hcp copper(0001) surface, thickness t = 8.3 Å / PBEsol / work function: 4.96 eV [expt.: Cu (Fm-3m): work function 4.4 eV (solid, thermionic emission)]
vanadium(III) oxychloride, neutral vacant vanadium site in a sheet, supercell size: 24 atoms / LDA (remark: doubtful) / work function: 5.74 eV
CaBaS2 in R-3m, (11-20) surface, 8.5 Å film / PBEsol / mean distance to the nearest neighbour: 2.786 Å / distance between the film's outermost nuclei: 6.537 Å / shortest distance between two atoms: 2.678 Å
antimony arsenide(11-20) surface in R3m, No. 160, thickness t = 14.2 Å / r²SCAN / ionization potential: 4.75 eV
B2AsN in Cm, No. 8 / WC (remark: doubtful: it includes the strain energy of another functional's geometry) / energy of mixing from BAs and BN in the P63mc structure: 502.7 meV/atom
KFe2As2 in I4/mmm, No. 139 / PBEsol / density of states within about 0.2 eV of the Fermi level: 0.824 states/eV per atom / spin polarisation near the Fermi level: -64.01 % / largest spin moment on one atom: 0.859 μB
cadmium oxide(110) surface in F-43m, No. 216, thickness t = 14.6 Å / MACE-MPA-0 (machine-learned potential) / surface energy: 0.71 J/m2 [expt.: CdO (Fm-3m): mean surface energy 0.5 J/m² (rough surface enthalpy from heat of dissolution of powder, heat of solution calorimetry)]
BN in P-6m2, sheet, 1 layer / LDA / ionization potential: 6.09 eV